Crystal, Symmetry, Case, Method, Remark, Result
aqueous [Au(C2H3N3)2]⁺, -, "linear, singlet, ligand bound by 2 ring N, protonated at ring N ×2; ligand, in any protonation state: 1,2,4-triazole", B3LYP-D4/C-PCM with no outer waters, -, maximum harmonic frequency ω_max 3576 cm⁻¹
gaseous MoCl(NCMe)2, -, name: bis(acetonitrile)chloromolybdenum, B2GP-PLYP-D3(BJ)//ωB97X-D3(BJ), not checked against measurements; the ion may have a lower form, AEA 1.44 eV
B_Si + H near the 4H-SiC/SiO2 interface (polar faces), -, "3.7 Å from the SiO2/4H-SiC(0001) Si-face interface (interface 1), on the 4H-SiC side", HSE06 hybrid DFT, one site in one model; not checked against measurements, "binding energy of H relative to a free H atom (positive if bound), charge state 0 before and after binding 3.99 eV; binding energy of H relative to a free H atom (positive if bound), charge state -1 before and after binding 0.84 eV; E_bind relative to an isolated H atom (Fermi energy at the 4H-SiC VBM, positive for exothermic binding) 3.99 eV; H binding energy relative to the gas-phase atom (positive when bound, E_F midway between the VBM and CBM of 4H-SiC) 2.79 eV; H removal energy referenced to the free atom at E_F = E_v + E_g of 4H-SiC (positive if bound) 1.22 eV"
Bi_3 cluster on a 1T-SnS2 monolayer, -, prior to any reaction with the substrate, rev-vdW-DF2, the same calculation in r2SCAN+rVV10 missed its lab check, energy difference between heaped or upright and flat-lying structures (former minus latter) 0.91 eV
wurtzite GaN, P63mc, "Be on Ga's site next to interstitial F, charge 0", r2SCAN meta-GGA, -, "Q_N (Bader, single atom at r = 1.9 Å from the defect centre) -1.70 e; mean QTAIM charge q(N) of 2 atoms 2.1 Å from the centre of the defect -1.77 e; Q_N (Bader, single atom at r = 2.2 Å from the defect centre) -0.82 e; Q_Ga (Bader, single atom at r = 2.9 Å from the defect centre) 1.62 e; Q_N (Bader, single atom at r = 3.0 Å from the defect centre) -1.59 e; mean QTAIM charge q(Ga) of 2 atoms 3.1 Å from the centre of the defect 1.64 e"
"fluorinated monoclinic HfO2(-111) with 18.3 F per nm², after 2.3 exchanges per nm² of O for 2 F", -, "one impact of a neutral 25 eV Ar atom, 0° off-normal, 0 K slab, initial line of flight 1.32 Å from F (1.0 Å above z = 0) and 0.56 Å from Hf (0.5 Å below), depth z positive into the slab from the outermost host atom", r²SCAN molecular dynamics, "one trajectory, not a mean", projectile–nearest-atom separation at 38.1 fs 1.93 Å; projectile–nearest-atom separation at 47.1 fs 2.43 Å; projectile–nearest-atom separation at 56 fs 2.66 Å; projectile–nearest-atom separation at 64.8 fs 3.06 Å; projectile–nearest-atom separation at 73.6 fs 3.58 Å
α-cristobalite SiO2(101) with 4.9 single silanols per nm², -, "band of the Si-O stretch of O bonded to Mg and Si (one mode per cell) at the reacting site after the step Mg-O-H* + HfCl4 → Mg-O-HfCl3* + HCl (earlier: MgCp2 binds at O-H and loses Cp as CpH, then H2O replaces the grafted group's Cp with OH, releasing CpH), 1.6 nm² cell", r²SCAN+rVV10, the product may have lower forms, average bond length for the stretching mode 1.571 Å; longitudinal interatomic force constant (Cartesian IFC) of the bond 36.6 eV/Å²
W (wolfram), Im-3m, "vacancy-mediated Sb diffusion, replacing tungsten, with a tungsten-site vacancy as its partner", PBEsol on r²SCAN geometries, not checked against measurements, "3D migration barrier 2.36 eV; highest saddle-point energy for solute jumps, relative to the most stable solute–vacancy pair 0.42 eV; impurity–vacancy binding energy (positive if attractive) 0.93 eV"
AlMo3, Pm-3n, "vacancy-mediated K diffusion, replacing molybdenum, with a molybdenum-site vacancy as its partner", r2SCAN meta-GGA, -, K magnetic moment at the saddle point 0 Bohr magnetons; transition-state relaxation volume 10.3 Å³; nearest potassium-molybdenum distance at the transition state 2.50 Å; nearest potassium-aluminum distance at the transition state 2.77 Å
SiClI* → SiCl* + I* on the Sc/Si-terminated ScSi(010) surface (lattice constants c < a < b), -, -, RPBE//rev-vdW-DF2, -, activation energy (E_a) relative to the adsorbed reactant state 0.21 eV
sinoite (disilicon dinitride oxide), -, "Si-site Ni (NiSi), charge 0, spin 2, about C1 symmetry, nucleus: Si with 1 O at 1.61 Å and 3 N at 1.71 to 1.75 Å, 3.09 Å from the atom with the most spin", PBEsol on HSE06 geometries, the isotropic part lacks core polarization, isotropic hyperfine constant a(²⁹Si) 2.63 MHz; ²⁹Si anisotropic hyperfine parameter b (with A∥ = a + 2b) -0.40 MHz
As vacancy near the interface of pseudomorphic In0.5Al0.5As on In0.5Ga0.5As(001), -, "2.2 Å deep in In0.5Al0.5As from interface 1, site coordinated by 2 Al and 2 In", HISS, one site in one model; one charge is only metastable; the defect moves or rebonds away from this site; not converged with the cell's size; the same calculation in HSE06 missed its lab check, Fermi level position above the In0.5Ga0.5As VBM where the stable charge state changes between -1 and -3 1.37 eV
"freestanding ZrO2 membrane with (-111) faces and 6 cation layers, derived from the monoclinic P21/c polymorph", -, "clean, co-doped with 1 La_Zr + 1 F_O per 44 Å² cell in the outermost cation layer", r²SCAN on r²SCAN+rVV10 geometries, not checked against measurements, "energy of solution of La from hexagonal La2O3 and HF, releasing monoclinic ZrO2 and H2O -2.321 eV per La; doping-induced change in the vacuum level difference (dopant-side surface minus opposite surface) -0.77 eV"
clean (100) facet of the cubic polymorph of TaN (distorted structure), -, "Co atom (bonded to 4 C, and to N and 2 Ta of the surface) of intact adsorbed CoCp2, at a coverage of 0.65/nm²", PBEsol ΔSCF on r²SCAN+rVV10 geometries, "not checked against measurements; the thin slab distorts; the surface is metastable, as it has a lower form; partly dissociated, with a bond stretched by over 18%; the slab is probably too thin, so it may be 0.4 eV off; less sure for a transition metal in a compound", "core-level Co 2p3/2 binding-energy shift (relative to Co bonded to 7 C in gaseous CoCp(CO)2, after adding the adsorbate-free surface's work function) -4.89 eV"
cubic yttrium sesquioxide, -, "Y-site Fe (FeY), charge -2, spin 3/2, on the Y site with 6 O at a mean 2.28 Å, about C1 symmetry, nucleus: O with 4 Y at 2.23 to 2.29 Å, 3.57 Å from the atom with the most spin", r²SCAN on HSE06 geometries, in a test radical the isotropic part was over 25% off the all-electron value, "¹⁷O isotropic hyperfine coupling constant 2.49 MHz; axial component of the ¹⁷O hyperfine tensor, (A∥ − A_iso)/2 0.32 MHz"
InAl3P4, P-43m, "Cr on Al's site, an ordered alloy", DD-RSH-CAM, this method missed its lab check, minimum stable charge q_min -1 e